DyNiSb2 (space group P4/nmm) by GGA-PBEsol -> a-axis lattice constant 4.300 Å, c-axis length 9.243 Å, crystallographic density D_x 9.031 g/cm3, ⟨d_NN⟩ 2.795 Å, shortest interatomic distance 2.532 Å
6R-TaSe2, iodine replacing selenium (site 3 of 4), 1 out of 16 by r2SCAN+D3(BJ) -> a-axis lattice constant 3.479 Å, c-axis length 38.48 Å, average nearest-neighbor distance at the 3-coordinate dopant site 2.858 Å, volume change per atom 2.432 %
hexagonal Sc3Ni2In4 (space group No. 174), cadmium replacing indium (11-fold site), 1 out of 12 by r²SCAN -> a-axis lattice constant 7.573 Å, c-axis length 3.459 Å, average nearest-neighbor distance at the 11-coordinate dopant site 3.080 Å, volume change per atom -0.489 %
rhombohedral Zr3CrSe6 (space group No. 148), bismuth replacing zirconium (site 2 of 2), 1 out of 9 by r²SCAN -> a-axis lattice constant 6.606 Å, c-axis length 19.16 Å, average nearest-neighbor distance at the 6-coordinate dopant site 2.886 Å, volume change per atom 3.479 %
cubic MnCr2Se4 (space group No. 227) by r²SCAN -> a-axis lattice constant 10.66 Å
NaSe (space group P63/mmc), Sb substituting for Se, 1 in 16 by r²SCAN -> a-axis lattice constant 4.678 Å, c-axis length 10.85 Å, d_avg (doped site to nearest atom) 2.619 Å, volume change per atom 1.669 %
trigonal La9In3O2 (space group No. 164), germanium replacing indium (site 2 of 2), 1 out of 6 by r²SCAN -> a-axis lattice constant 7.192 Å, c-axis length 8.837 Å, average nearest-neighbor distance at the 12-coordinate dopant site 3.554 Å, volume change per atom -1.419 %
monoclinic Fe2Pd8Sb (space group No. 12) by GGA-PBEsol -> a-axis lattice constant 13.84 Å, cell parameter along the b axis 3.959 Å, c-axis length 6.094 Å, crystallographic density D_x 11.19 g/cm3, ⟨d_NN⟩ 2.620 Å, conventional unit cell angle β 105.4 degrees
monoclinic MgV2O6 (space group No. 15) by r²SCAN -> a-axis lattice constant 10.01 Å, cell parameter along the b axis 8.971 Å, c-axis length 5.790 Å
RhPtGe2 (space group Pmn21) by r²SCAN -> a-axis lattice constant 3.627 Å, cell parameter along the b axis 5.555 Å, c-axis length 6.242 Å, crystallographic density D_x 11.70 g/cm3, ⟨d_NN⟩ 2.470 Å, shortest interatomic distance 2.458 Å
fcc Ti, manganese at a substitutional site, 1 out of 27 by r²SCAN -> a-axis lattice constant 4.107 Å, average nearest-neighbor distance at the 12-coordinate dopant site 2.911 Å, volume change per atom -0.445 %
NaCrSe2 (space group P-3m1), Co substituting for Cr, 1 in 9 by r²SCAN -> a-axis lattice constant 3.735 Å, c-axis length 6.822 Å, average nearest-neighbor distance at the 6-coordinate dopant site 2.466 Å, volume change per atom -0.996 %
rhombohedral Sc4Pt2Zn (space group No. 166), magnesium replacing scandium (11-fold site), 1 out of 16 by r²SCAN -> a-axis lattice constant 4.619 Å, c-axis length 22.22 Å, average nearest-neighbor distance at the 11-coordinate dopant site 3.011 Å, volume change per atom -0.588 %
Mo3Ir (space group Pm-3n), Hf substituting for Mo, 8.33% Hf by r²SCAN -> a-axis lattice constant 4.998 Å, average nearest-neighbor distance at the 14-coordinate dopant site 2.927 Å, volume change per atom 1.896 %
monoclinic TaNb3P4 (space group No. 8), tungsten replacing tantalum (site 2 of 2), 1 out of 4 by r²SCAN -> a-axis lattice constant 11.87 Å, cell parameter along the b axis 3.334 Å, c-axis length 13.32 Å, average nearest-neighbor distance at the 6-coordinate dopant site 2.505 Å, volume change per atom -0.638 %
triclinic Pb2SnS2Se (space group No. 1), chlorine replacing selenium (next to 3 Pb and 3 Sn), 1 out of 6 by r²SCAN -> a-axis lattice constant 6.051 Å, cell parameter along the b axis 7.355 Å, c-axis length 8.538 Å, average nearest-neighbor distance at the 6-coordinate dopant site 3.159 Å, volume change per atom 0.273 %
CdSiAs2 (space group P-4m2), In substituting for Si, 1 in 8 by r²SCAN -> a-axis lattice constant 3.979 Å, c-axis length 6.186 Å, average nearest-neighbor distance at the 4-coordinate dopant site 2.648 Å, volume change per atom 1.932 %
Sr4Mg3Zn2, slab model of the (110) surface, film thickness ~8 Å, plane indexed on the ordered lattice by GGA-PBEsol -> a-axis lattice constant 7.962 Å, cell parameter along the b axis 8.928 Å, ⟨d_NN⟩ 2.998 Å, vertical height h between the lowest and highest atoms 7.700 Å
Pd3Mg (space group Fmmm) by r²SCAN -> a-axis lattice constant 5.605 Å, cell parameter along the b axis 5.608 Å, c-axis length 7.773 Å, crystallographic density D_x 9.341 g/cm3, ⟨d_NN⟩ 2.776 Å, mean interatomic distance between magnesium and its 12 nearest neighbouring atoms 2.785 Å
sillimanite (Al2SiO5) (space group Pnma), Sb substituting for Al (4-fold site), 1 in 8 by HSE -> a-axis lattice constant 7.521 Å, cell parameter along the b axis 5.750 Å, c-axis length 7.819 Å, average nearest-neighbor distance at the 4-coordinate dopant site 2.065 Å, volume change per atom 1.715 %
Zr2TiNi4Sb4 (space group I-42m), P substituting for Sb (site 1 of 2), 1 in 12 by r²SCAN -> a-axis lattice constant 5.988 Å, c-axis length 11.78 Å, average nearest-neighbor distance at the 4-coordinate dopant site 2.452 Å, volume change per atom -1.697 %
davemaoite (CaSiO3) (space group No. 221) by GGA-PBEsol -> a-axis lattice constant 3.571 Å
tetragonal KMnF3 (space group No. 140), gallium replacing manganese, 1 out of 8 by r²SCAN -> a-axis lattice constant 5.883 Å, c-axis length 8.406 Å, average nearest-neighbor distance at the 6-coordinate dopant site 2.124 Å, volume change per atom 0.472 %
orthorhombic ZrO2 (space group No. 29), antimony replacing zirconium, 1 out of 16 by HSE -> a-axis lattice constant 5.288 Å, cell parameter along the b axis 5.064 Å, c-axis length 5.091 Å, average nearest-neighbor distance at the 7-coordinate dopant site 2.211 Å, volume change per atom 0.659 %